Calculated properties

La₂MgWO₆ (lanthanum magnesium tungsten oxide) (space group P1̄); r2SCAN+U; V/N 12.7 Å^3/atom
La-Zr-Pt compound LaZrPt (space group P4/nmm); r2SCAN; V/N 25.9 Å^3/atom
Cu₄GeP₈ (space group I4₁/a); r2SCAN; V/N 16.5 Å^3/atom
KBiP₂S₇ (space group P2₁/c); r2SCAN+rVV10; V/N 24.2 Å^3/atom
CaLa₂NbO₆ (calcium lanthanum niobium oxide) (space group R3̄); r2SCAN; V/N 14.2 Å^3/atom
C₈H₉BF₅NS (space group P1̄); r2SCAN+rVV10; V/N 9.8 Å^3/atom
Li₂CoMn₃O₈ (lithium cobalt manganese oxide) (space group R3̄m); r2SCAN+U; V/N 9.9 Å^3/atom
Na2CeCl6 (space group R-3); r2SCAN+rVV10; V/N 27.2 Å^3/atom
Zr-Ni compound Zr₃Ni₅ (space group Cmcm); r2SCAN; V/N 14.8 Å^3/atom
Mg-Ni-In compound MgNi₂In (space group P6₃/mmc); r2SCAN; V/N 15.0 Å^3/atom
Pd6GaTe (space group P4/mmm); r2SCAN; V/N 15.7 Å^3/atom
Tl2MnPaS4 (space group P2/m); r2SCAN; V/N 25.0 Å^3/atom